First-principles data

| compound | symmetry | case | method | remark | result |
|---|---|---|---|---|---|
| Cd5HgTe6 | P31m, trigonal | - | PBEsol | doubtful | lattice thermal conductivity perpendicular to the c axis at 300 K 2.050 W m⁻¹ K⁻¹ |
| Al3CuGaInO8 | R3m, rhombohedral | - | PET-MAD-S 1.6 (machine-learned potential) | - | volume per atom 10.1 Å^3/atom |
| GaO4Ta | F-43m, cubic | on the lattice of GaVO4 | r2SCANh+SOC | - | calculated direct gap E_g,dir 6.447 eV |
| L11 PtPd | R-3m | - | TPSS | - | calculated band gap 0.00 eV |
| In2AlGaTe4 | P1 | - | r²SCAN | - | bulk modulus B 19 GPa |
| CrO3Zn | R-3, rhombohedral | - | PBEsol | - | near-Fermi-level density of states (DOS, window half-width ≈ 0.2 eV) 0.595 states/eV per atom; spin polarization around the Fermi energy 100 %; G_H 34.68 GPa; Hill-averaged Young's modulus 98.04 GPa; elastic stiffness coefficient c11 313.6 GPa; elastic stiffness coefficient c12 166.7 GPa |
| BaMgO8Si2Sr2 | P-3m1, trigonal | - | PBEsol | without LO-TO splitting | highest phonon wavenumber at q = 0 (without LO–TO splitting) 992 cm-1 |
| eta-N2Ti3 | - | at 4.5 GPa | HSE06 | - | near-Fermi-level density of states (DOS, window half-width ≈ 0.2 eV) 0.250 states/eV per atom |